Computed values

## RbSnCl2F (space group P21/m)
DFT (r2SCAN) results
bandgap (r2SCAN, SOC not included): 3.45 eV

## Ba2HfSe3S (space group Immm)
DFT (r2SCAN) results
bandgap (r2SCAN, SOC not included): 0.94 eV

## tetragonal LaOF (space group P4/nmm)
DFT (r2SCAN) results
bandgap (r2SCAN, SOC not included): 5.05 eV

## Ba8In8O19 (space group Cm)
DFT (r2SCAN) results
bandgap (r2SCAN, SOC not included): 1.86 eV